| Crystal | Case | Functional | Remark | Energy to release H to an interstitial site 2.1 Å into amorphous Al2O3, Fermi level at the VBM of amorphous Al2O3 [eV] |
|---|---|---|---|---|
| V_O with added H near the a-Al2O3/a-SiO2 interface | 2.1 Å into the amorphous Al2O3 from interface 1 | r²SCAN | one site in one model; an unsure charge correction; a lower structure may be missing; the passivant doesn't stay bonded at the defect; its depth differs with its charge; not checked against measurements | -0.60 |